Simulation summary

compound; system; theory; remark; result
Ta(CH₃CH(CH₂)CH₃)(CH₃)₃Cl adsorbed on the Al-terminated Al₃Ta(110) surface; -; rev-vdW-DF2; some starts fell apart, so it may be short-lived; "shortest bond from adsorbate Ta to surface Ta 2.79 Å; shortest bond from adsorbate Ta to surface Al 2.84 Å; shortest bond from adsorbate C to surface Al 2.12 Å; shortest bond from adsorbate Cl to surface Al 2.31 Å; longest Ta-C bond length within the adsorbate 2.55 Å; longest C-C bond length within the adsorbate 1.56 Å"
distorted cubic TaN(100), bare, with adsorbed TaCl₅; coverage 0.65 × 10¹⁴ cm⁻², molecular state; vdW-DF2; "the thin slab distorts; the surface is metastable, as it has a lower form"; shortest bond from adsorbate Ta to surface Ta 2.90 Å